Calculated properties

Crystal, Space group, Theory, Result
Ni2PtPd, P4/mmm, hybrid DFT (HSE06), density of states within about 0.2 eV of the Fermi level 0.347 states/eV per atom; spin polarisation near the Fermi level -45.55 %; shear modulus (Hill average) 53.37 GPa; Young's modulus (Hill average) 145.2 GPa; elastic constant C11 190.1 GPa; elastic constant C12 176.2 GPa
ordered Ba0.25Ca0.75Te, Cmmm, DFT-PBEsol, transverse speed of sound in a polycrystal 2.183 km/s; elastic Debye temperature 223.2 K